DFT results

We ran ωB97M-V/SMD//B3LYP-D4 with 12 explicit outer waters plus a DLPNO-CCSD(T) correction found without them on the ligand-exchange equilibrium [Sn(H2O)5]²⁺ + C6H5N3 ⇌ [Sn(C6H5N3)(H2O)3]²⁺ + 2 H2O in water (ligand, in any protonation state: benzotriazole) (remark: the same calculation in ωB97M-V/SMD missed its lab check; the method's mean absolute error on like measurements is 2.3 log units) and found that its common logarithm of the equilibrium binding constant at 25 °C is 0.0.

When interstitial oxygen in amorphous indium gallium zinc oxide (In:Ga:Zn = 3:2:1) (at a site where it rests at charge 0 as a peroxide ion, with O bonded to In at 2.13 Å, and O bonded to In at 2.26 Å, In at 2.36 Å, In at 2.37 Å, Fermi level at the conduction band minimum, against ½O2) is calculated with r2SCAN (remark: a learned potential made the glass; not checked against measurements, and a related check on crystals missed; one site in one model), the energy required to form the defect in charge state 0 is 0.42 eV and the energy required to form the defect in charge state -2 is -0.50 eV.

When the reaction HCl(g) → HCl(surface, split or whole) on HCl-covered Si(100), 0.8 molecules/nm² adsorbed on the clean p(2×2) buckled-dimer reconstruction (surface unit cell of 1.18 nm²) is calculated with RPBE//r²SCAN+rVV10 (remark: r2SCAN+rVV10 missed its lab check on metals), the mean ΔE_rxn from zero up to this coverage is -2.32 eV.

We ran ωB97M-V/C-PCM//B3LYP-D4 on Si–Si bond rupture on H₂O attack in aqueous medium (silicon represented by the cluster Si(OH)3–SiH3) (in neat water with 2 additional explicit waters, associative route) (remark: this method missed its lab check; a structure keeps a stray imaginary mode) and found that its Gibbs free energy change ΔG from the free reactants to the 3rd intermediate (bond broken, central atom bearing a new group) at 25 °C is 93.1 kJ mol⁻¹.

We ran HSE06 on Si on O's site in alpha-Al2O3 [R-3c] and found that its shortest Si–O separation, defect charge +2 is 1.75 angstrom, its Si off-site displacement, q = +2 is 1.09 angstrom, its shortest Si–O separation, defect charge +1 is 1.81 angstrom, its Si off-site displacement, q = +1 is 0.83 angstrom, its shortest Si–O separation, defect charge 0 is 1.93 angstrom and its Si off-site displacement, q = 0 is 0.68 angstrom.

When the gas-phase reaction GaCl3(NH3) → GaCl3 + NH3 is calculated with PBE0-D3(BJ) (remark: this method missed its lab check), the enthalpy of bond dissociation at 298 K is 127.7 kJ mol⁻¹ and the ΔS_rxn at 298 K and 1 bar is 135 J/(mol K).

We ran r²SCAN-D4/SMD//B3LYP-D4 on Si–Si bond cleavage in the silicon cluster model SiH3-SiH3 by HCl in water (3 more waters included explicitly, 1 mol dm⁻³ etchant with its components already associated, proceeds directly with no adduct) (remark: this method missed its lab check; the change with temperature is unreliable) and found that its log10 of the per-bond transition state theory rate in s⁻¹ at 80 °C with 1 M preformed etchant complex is -8.2.

We ran scalar-relativistic r²SCAN on the Br–Te pair (neutral atoms, isolated) (lowest-energy state found, separate α and β spatial orbitals) and found that its N↑ − N↓ at 0.3 Å separation is 3, its N↑ − N↓ at 0.35 Å separation is 3, its N↑ − N↓ at 0.4 Å separation is 3, its N↑ − N↓ at 0.45 Å separation is 3, its N↑ − N↓ at 0.5 Å separation is 5 and its N↑ − N↓ at 0.6 Å separation is 5.